Computed values

[r²SCAN+rVV10] P-doped amorphous SiO2 (PSG) with eight Si atoms for every P atom (simulation cell Si32P4O74), reaction P=O + H2 → P(H)-OH of one molecule with one P=O bond, at one 1.46 Å bond picked for a low transition state, with the attacked P bonded to 4 O, and the double bond's O to 1 P, before the molecule comes (remark: the glass is a bond-switching model): net atomic charge on the attacked P (Bader) = 3.77 e, Bader charge of the double-bond O = -1.48 e
[r²SCAN on HSE06 geometries] w-AlN, ruthenium replacing aluminum (Ru(Al)), charge 0, spin 1/2, about C1 symmetry, nucleus: Ru with 4 N at 2.01 to 2.10 Å, part of the defect and with the most spin: Voronoi spin population of the atom = 0.666 electrons
[PBEsol on r²SCAN+rVV10 geometries] short-circuited Mo(110)/ZrO2(001)/Mo(110) capacitor with a polar Pca2_1 film, 8 cation planes thick, bcc Mo strained to fit the film, abrupt single-domain model, polarization counted from cubic fluorite, with 1/2 O removed and 1/2 N added for each outermost cation at its top interface, polarized toward the top interface (remark: not checked against measurements): change in the top electron barrier on going from the stoichiometric to the off-stoichiometric interface = -0.66 eV
[r²SCAN+rVV10] t-Hf0.5Zr0.5O2:Ba (P42/nmc) with 3.12% Ba on the cation sublattice and 1.56% charge-compensating V_O on the O sublattice, clamped to the polar phase's (111) plane at 0% biaxial strain, in its own lowest orientation, one quasi-random Zr16Hf15BaO63 cell (remark: this method missed its lab check; the tetragonal cell is distorted, and is tetragonal only on average): energy above the polar Pca2_1 film = 42.1 meV per formula unit
[LAK on r²SCAN geometries] amorphous indium gallium zinc oxide with an atomic ratio of In:Ga:Zn = 10:1:1, O atom (bonded to 4 In; 2.99 Å from the defect) at an O vacancy holding one H (charge -1; as H on metal; the missing O was bonded to 2 In and 1 Ga; nearest metals In at 1.6 Å, In at 2.1 Å, Ga at 2.4 Å, Zn at 3.6 Å and In at 3.9 Å) (remark: such values missed their lab check; a learned potential made the glass; it may ionize in a larger cell; metals trap two of the electrons, and in HSE06 such forms are almost never as stable as charge +1): C_Q(¹⁷O) = -3.04 MHz
[PBE0-D3(BJ)//ωB97X-D3(BJ)] reactant complex of the gas-phase abstraction Ru(Me-amd)2(CO)2 + OH → Ru(CH3NC(CH2)NCH3)(Me-amd)(CO)2 + H2O, doublet; Me-amd: N,N'-dimethylacetamidinate (remark: not checked against measurements): ΔH(298 K) relative to separated reactants = -36.0 kJ/mol
[r2SCAN] defect complex of an oxygen vacancy and an added nitrogen atom near the a-SiO2/a-InGaZnO4 heterointerface, 2.2 Å into the amorphous InGaZnO4 from interface 2 (remark: one site in one model; shallow levels aren't counted; the passivant doesn't stay bonded at the defect; includes a wider rearrangement of the stack; a more oxidized form may be more stable): equilibrium trap charge state with E_F at E_v of a-InGaZnO4 = 5 e, most stable charge state when E_F lies at the CBM of a-InGaZnO4 = -1 e
[optB88-vdW//rev-vdW-DF2] the reaction HCOOH* → CHOH* + O* on Ru(0001) precovered with 1.9 (Cp) per nm², 1.59 nm² cell (remark: not checked against measurements; an adsorbed state may be short-lived): reaction energy with each species adsorbed separately = -0.54 eV
[HSE06] β-Ga2O3 (C2/m), defect pair of an oxygen interstitial and germanium replacing gallium (O(i)–Ge(Ga)), charge 0, spin 1/2, on the Ga site with 4 O at a mean 1.84 Å, about C1 symmetry, nucleus: Ga with 6 O at 1.93 to 2.07 Å, 2.89 Å from the atom with the most spin (remark: this charge is never the stable one; the isotropic part lacks core polarization): principal value of A(⁶⁹Ga) closest to zero = -23.1 MHz, intermediate-magnitude principal value of the ⁶⁹Ga hyperfine tensor = -23.6 MHz, ⁶⁹Ga principal hyperfine coupling constant (largest in magnitude) = -25.0 MHz
[HSE06] alpha-GaN, defect pair of the fluorine interstitial and manganese replacing gallium (F(i)–Mn(Ga)), charge +1, spin 1, about Cs symmetry, nucleus: Ga with 4 N at 1.93 to 2.01 Å, 3.24 Å from the atom with the most spin, mean of 2 alike (remark: may be spin-contaminated; the isotropic part lacks core polarization): ⁶⁹Ga isotropic hyperfine coupling = 29.4 MHz, Ga-69 dipolar hyperfine constant A_dip (A∥ = A_iso + 2A_dip) = 1.75 MHz
[PBEsol] clean (110) surface of molybdenum, band of the N-C stretch of CH3 bonded to N (one mode per cell) at the reacting site after the step NMe2* → NMe* + CH3* (earlier: NMe2 is adsorbed alone), 1.1 nm² cell (remark: the product may have lower forms): average length of the bonds undergoing the stretching vibration = 1.458 Å
[r²SCAN-D4//ωB97X-D3(BJ)] intermediate complex on the reactant side of the transition state for the gas-phase insertion SnCl2 + GeH2 → Sn(GeH2Cl)Cl, singlet (remark: not checked against measurements): ΔH(298 K) relative to separated reactants = -133.8 kJ/mol